{"compound": "cyclo[C(CH3)CH2CH2CH2CH]* → cyclo[C(CH3)CH2CH2CHCH]* + H* on Ru(0001)", "method": "rev-vdW-DF2", "remark": "this method missed its lab check", "forward barrier Ea,fwd, referenced to the adsorbed reactant [eV]": 0.25, "transition-state energy referenced to the vapour-phase reactant [eV]": -1.27}